oxygen vacancy in amorphous In–Ga–O (In:Ga = 1:5) (10 sites averaged, 1 In and 2 Ga around the O site) was studied in DFT-HSE06 (remark: a learned potential made the glass; not checked against measurements), where its lowest single-step vacancy migration energy, charge state +2 equals 0.58 eV.
Within DFT-HSE06, interstitial Si (Si(i)) in beta-silicon nitride (space group #176) (charge +3, spin 1/2, about Cs symmetry, nucleus: Si with 3 N at 1.74 to 1.93 Å and 1 Si at 2.46 Å, part of the defect and with the most spin) (remark: the isotropic part lacks core polarization) is found to have a weakest principal silicon-29 hyperfine coupling of -1322 MHz, a ²⁹Si hyperfine parameter A_2 (principal values ordered by magnitude) of -1332 MHz and a ²⁹Si principal hyperfine coupling constant of largest magnitude of -1475 MHz.
w-Al0.75Sc0.25N with 6.25% Zr and 2.08% compensating vacancies on the cation sublattice ((0001) monodomain film, in-plane biaxial strain -2%, a single quasi-random Al32Sc12Zr3N48 configuration) was studied in DFT-r2SCAN (remark: not checked against measurements), where its C11 equals 319 GPa, its C12 equals 167 GPa, its C13 equals 129 GPa, its C33 equals 247 GPa and its C44 equals 91 GPa.
Within scalar-relativistic r²SCAN, the N–Te pair (neutral atoms, isolated) (for the lowest state found, signed by the polarity of the tellurium end) is found to have a dipole moment function μ(R) at R = 1.6 Å of 2.72 D and a dipole moment function μ(R) at R = 1.8 Å of 2.67 D.
Within RPBE//rev-vdW-DF2, the reaction Rh(CH2CHCH2)3(g) + 9/2 N2H4(g) → Rh(s) + 9 HCN(g) + 12 H2(g) (remark: this method missed its lab check, putting depositions too far uphill) is found to have a reaction energy from total electronic energies of 8.25 eV, a Gibbs free energy of reaction at 200 °C and 1 bar partial pressure of each gas of -5.05 eV, a Gibbs free energy of reaction at 300 °C and 1 bar partial pressure of each gas of -7.18 eV and a Gibbs free energy of reaction at 400 °C and 1 bar partial pressure of each gas of -9.33 eV.
Interstitial Ni in Si2ON2 (space group Cmc21) was studied in DD-RSH-CAM (remark: a lower state may be missing; this method missed its lab check), where its most positive thermodynamically stable charge state equals 2 e.
Within DFT-r2SCAN, missing O atom with F added, near the boundary of amorphous SiO2 on amorphous InGaZnO4 (model 2) (at a depth of 0.4 Å in amorphous SiO2 from interface 1) (remark: one site in one model; includes a wider rearrangement of the stack; not checked against measurements) is found to have an E_B, positive when bound, relative to interstitial F 5.4 Å deep in amorphous SiO2, E_F = E_VBM of amorphous InGaZnO4 of 4.40 eV, a binding energy relative to interstitial F 5.4 Å into amorphous SiO2, bound positive, midgap Fermi level of amorphous InGaZnO4 of 5.13 eV and a binding energy versus interstitial F 5.4 Å into amorphous SiO2, positive if bound, n-type limit with E_F at the a-InGaZnO4 CBM of 4.03 eV.
A N interstitial (N(i)) in ferroelectric lithium tantalate (space group #161) was studied in DD-RSH-CAM (remark: a lower state may be missing; this method missed its lab check), where its (3+/2+) CTL above the VBM equals 2.95 eV, its (3+/2+) CTL below the CBM equals 3.67 eV, its (2+/0) CTL above the VBM equals 3.46 eV, its (2+/0) CTL below the CBM equals 3.17 eV, its acceptor ionization energy (0/1-) equals 4.34 eV and its (0/1-) CTL below the CBM equals 2.28 eV.